DFT results

RPBE at r2SCAN's lattice predicts that O_i–Se_Si in diamond cubic Si (charge +1, Cs symmetry) has a mean distance from O to 2 Si neighbours (for the defect's O, 64-site cell, one k-point) of 1.634 Å.